* monoclinic CGeSi7Sn3 in Cm: DFT (PBEsol) density 4.216 g/cc, mean nearest-neighbour (NN) spacing 2.277 angstrom, lattice parameter a 12.69 angstrom, unit-cell edge length b 3.865 angstrom, unit-cell parameter c 11.20 angstrom, lattice angle β of the conventional cell 114.0 degrees
* monoclinic Cd3Hg9S10Se2 in Pm: DFT (r2SCAN) density 6.820 g/cc, mean nearest-neighbour (NN) spacing 2.568 angstrom, lattice parameter a 7.298 angstrom, unit-cell edge length b 4.224 angstrom, unit-cell parameter c 20.85 angstrom, lattice angle β of the conventional cell 96.69 degrees